DFT results

We ran r²SCAN on polar orthorhombic (Pca21) ZrO2 with Al on 6.25% of the cation sites and compensating vacancies on 1.56% of the O sites ((111) film at +1% biaxial strain, one quasi-random Zr30Al2O63 cell, uniform polarization reversal with the polar and spacer layers swapping roles) (remark: not checked against measurements) and found that its energy barrier to polarisation reversal, ΔEb is 25.0 meV per formula unit, its E_reversed − E_initial (dopants fixed in place) is 22.9 meV per formula unit and its ½ΔP on switching, c-axis component is 34.4 μC cm⁻².
We ran r²SCAN on a Ga atom (neighbours O at 1.80, 1.82, 1.91 and 2.06 Å; H at 1.94 Å; nearest metal Ga at 2.85 Å; 1.85 Å from the defect) at an O vacancy holding two H (charge +1; as H2; the missing O was bonded to 4 Ga; nearest metals Ga at 1.9 Å, Ga at 2.2 Å, Ga at 2.3 Å, Ga at 2.3 Å and Ga at 3.3 Å) in amorphous InGaO_x (In/Ga = 1/2) (remark: not checked against measurements; a learned potential made the glass; this method's Ga and In couplings were 30 to 70% too small in two measured radicals; the isotropic part lacks core polarization; this form is never the stable one in HSE06) and found that its isotropic hyperfine parameter for ⁶⁹Ga is 170 MHz, its ⁶⁹Ga hyperfine tensor principal component with the smallest absolute value is 152 MHz, its ⁶⁹Ga hyperfine tensor eigenvalue of second-largest magnitude is 152 MHz and its ⁶⁹Ga hyperfine principal value (largest in magnitude) is 205 MHz.
When C located at the Σ7 (321)[-111] symmetrical tilt grain boundary in body-centred cubic Mo (one segregated atom for every 0.93 nm² of boundary) is calculated with r²SCAN (remark: not checked against measurements), the segregation energy of the interstitial solute to the free surface, referenced to an interstitial site in bulk Mo, most favourable site on either fracture surface (negative favours segregation) is -1.60 eV.
When the gas-phase reaction Si(CH3)3(N(CH3)2) + SiH3OH → Si(CH3)3(OSiH3) + HN(CH3)2 (second reactant: a molecular model of a lone silanol, in its smallest model; surface modeled: silica) is calculated with ωB97M-V//ωB97X-D3(BJ), the κ_Eckart (highest TS, 100 °C) is 1, the κ_Eckart (highest TS, 200 °C) is 1, the κ_Eckart (highest TS, 300 °C) is 1 and the κ_Eckart (highest TS, 400 °C) is 1.
When B on Al's site in wurtzite AlN (P63mc) (neutral) is calculated with HSE, the nearest-neighbor B–N distance is 1.65 Å, the k_stretch(B–N) for the nearest N is 2.9 eV/Å², the interatomic distance r between B and its 2nd–4th closest N atoms is 1.69 Å and the B–N stretching force constant for the 2nd to 4th nearest N atoms is 0.6 eV/Å².
We ran r2SCAN-D4//PBE0-D3(BJ) on the gas-phase reaction Al(NMe2)(OiPr)2 → Al(NMe2)(OiPr) + OiPr (remark: not checked against measurements) and found that its bond dissociation enthalpy, ΔH_298 is 454.4 kJ mol⁻¹.
We ran r2SCAN+rVV10 on SiMe3(NEt2) adsorbed on amorphous SiO2 with 2.1 OSiMe3 and 2.1 OH per nm² (coverage 0.69 per nm², intact) (remark: one small patch, and a learned potential made the glass; the surface is metastable, as it has a lower form) and found that its q_ads (Bader, net) is 0.00 e and its adsorption-induced vacuum level shift is 0.12 eV.
When a surface Ni atom (bonded to 6 Al and 4 Ni, and to Al of the adsorbate; 0.2 Å below the adsorbate-free surface's top heavy atom) beside intact adsorbed AlHMe2 on bare NiAl(110) (coverage 1.08 per nm²) is calculated with PBEsol ΔSCF on r2SCAN+rVV10 geometries (remark: its lab check passed, but had no case like this; partly dissociated, with a bond stretched by over 18%), the Ni 2p3/2 core-electron binding energy (CEBE) from EF on a scale anchored to one measured line is 852.84 eV and the Ni 2p3/2 binding energy shift relative to the substrate peak is -0.03 eV.
We ran PBEsol on rescaled r2SCAN geometries on an isolated 1.08 nm thick (111) slab of rhodium silicide (RhSi) (P2_13) (16-atomic-layer slab, asymmetrically terminated, top ending in Rh and truncated 0.81 Å above the next Si layer, 300 K, J ∥ [1-21]) (remark: not checked against measurements) and found that its ballistic conductance per unit width at E − EF = -0.2 eV is 2.76 G₀/nm, its ballistic conductance per unit width at E − EF = -0.1 eV is 3.30 G₀/nm, its ballistic conductance per unit width at E − EF = +0.1 eV is 1.85 G₀/nm and its ballistic conductance per unit width at E − EF = +0.2 eV is 1.24 G₀/nm.
When the band of the Si-N stretch of NH bonded to Hf and Si (one mode per cell) at the reacting site after the step N-H* + HfCl4 → N-HfCl3* + HCl on Si(100)-(2×1) with coadsorbed NH2 and H (one pair per dimer, all NH2 along one edge of the dimer row) (computational cell 1.2 nm² in area) is calculated with r2SCAN+rVV10 (remark: the product may have lower forms), the harmonic wavenumber is 835 cm-1.
We ran r2SCAN+rVV10 on SiF4 adsorbed on bare Cu(111) (coverage 1.14 per nm², intact) and found that its q_ads (Bader, net) is -0.07 e and its work function change upon adsorption is -0.13 eV.
When an In atom (bonded to 4 O at 2.05 to 2.12 Å) in amorphous In-Ga-Zn oxide (In:Ga:Zn = 5:1:6) (defect-free, quenched sample 4) is calculated with HSE06 on r2SCAN geometries (remark: such values missed their lab check, which had only other elements; a learned potential made the glass), the ¹¹⁵In C_Q is 184 MHz.
When a Ga atom (bonded to 4 O; 2.65 Å from the defect) at an O vacancy (charge 0; the missing O was bonded to 1 In, 1 Ga and 2 Zn; nearest metals In at 1.7 Å, Zn at 1.9 Å, Zn at 2.1 Å, Ga at 2.6 Å and In at 3.3 Å) in InGaZnO4 in the amorphous state is calculated with r²SCAN (remark: not checked against measurements; a learned potential made the glass; with the core hole its sign may differ), the initial-state contribution to the Ga 1s binding energy shift from the average over Ga atoms in the defect-free film is 0.37 eV and the ΔEB(Ga 1s, initial state) with respect to the same site in the defect-free cell is 0.12 eV.
When two H trapped at one O vacancy in amorphous In–Ga–Zn–O with an In:Ga:Zn cation ratio of 1:3:2 (averaged across sites) is calculated with HISS + transition-state theory with r2SCAN prefactors (remark: a learned potential made the glass; not checked against measurements), the common logarithm of the jump frequency in s⁻¹ for the lowest-barrier H migration step among metal cations, charge state 0, at 100 °C is 2.8, the common logarithm of the jump frequency in s⁻¹ for the lowest-barrier H migration step among metal cations, charge state 0, at 250 °C is 5.5 and the common logarithm of the jump frequency in s⁻¹ for the lowest-barrier H migration step among metal cations, charge state 0, at 400 °C is 7.3.
When the O-transfer channel of the gas-phase RuO4 + CO reaction leading to RuO3 + CO2 is calculated with transition-state theory with Eckart tunneling on PBE0-D3(BJ)//ωB97X-D3(BJ) (remark: the same calculation in ωB97M-V missed its lab check on rates; spin-contaminated; a far lower saddle may exist), the log10 of the high-pressure-limit rate constant (cm³ molecule⁻¹ s⁻¹) at 100 °C is -24.6, the log10 of the high-pressure-limit rate constant (cm³ molecule⁻¹ s⁻¹) at 200 °C is -22.0, the log10 of the high-pressure-limit rate constant (cm³ molecule⁻¹ s⁻¹) at 300 °C is -20.2 and the log10 of the high-pressure-limit rate constant (cm³ molecule⁻¹ s⁻¹) at 400 °C is -18.9.
We ran ωB97M-V/SMD//B3LYP-D4 with no outer waters on the aqueous conversion of [RuF3(OH)2(H2O)]²⁻ (octahedral, doublet) to [RuF3(OH)2]²⁻ (square pyramidal, quartet) (equation balanced using liquid H2O) (remark: not checked against measurements) and found that its ΔG° at 25 °C is 45.4 kJ mol⁻¹.